DFT results

crystal, symmetry, case, method, remark, bulk modulus [GPa]
tetragonal AgGaPdPt, P4mm, -, r2SCAN, -, 159
monoclinic CoFe₂MnNi₂, P2/m, -, PBEsol, -, 226
monoclinic Au₂Ge₂Sc₃Zn₂, Cm, -, SevenNet-0 (machine-learned potential), -, 96
tetragonal Ag₄Ge₃Sr, P4/mmm, fixed SrZn₄Ge₃ cell, HSE06, -, 93
tetragonal Ca₂GaNaO₄, I4̄2m, -, MACE-MPA-0 (machine-learned potential), doubtful: it relaxed to a cell whose proportions differ from the given one's by over 8%, 59
Ga4AlBN6, R3, -, r2SCAN, -, 216
orthorhombic CoCuS₄Sn, Imma, -, PET-OMat-S (machine-learned potential), -, 86
tetragonal AlGe₄Ni₃Y₂, P4̄m2, -, MACE-MPA-0 (machine-learned potential), -, 110
cubic HfTa₃, Fm3̄m, -, r2SCAN, -, 173
NiMoH6, R-3m, -, HSE06, -, 164
hexagonal AsKNaRb, P6₃mc, -, SevenNet-l3i5 (machine-learned potential), -, 14
rhombohedral COTe, R3m, -, LDA, -, 11
tetragonal AlCo₂Ir₂Ti₂Zn, P4̄m2, -, SevenNet-0 (machine-learned potential), -, 197
Li2RuO3, Immm, -, MACE-MPA-0 (machine-learned potential), -, 115
orthorhombic AlCoRu, Pmm2, -, PET-OMat-S (machine-learned potential), not the ground state, 200
trigonal CGaMoRe, P3̄m1, fixed MoMnGaC cell, PET-OMat-S (machine-learned potential), -, 273
hexagonal CaCu, P6₃/mmc, -, r2SCAN, -, 31
trigonal Ba₂Sb₂Sr, P3̄m1, -, PBEsol, -, 29
cubic F₆GaY, Fm3̄m, -, PBEsol, -, 95
trigonal Cd₆SSeTe₄, P3m1, -, Stillinger-Weber (force field), -, 47
tetragonal Cu₂Sc₃Zn, P4/mmm, -, PET-OMAD-S (machine-learned potential), -, 85
TiMnCoPt, Pmmm, -, r2SCAN, doubtful: it relaxed to a cell whose proportions differ from the given one's by over 8%, 161
ZrPdAuTl, F-43m, -, PBEsol, -, 146
tetragonal ordered Ba₀.₇₅Ca₀.₂₅Te, P4/mmm, -, PBEsol, -, 34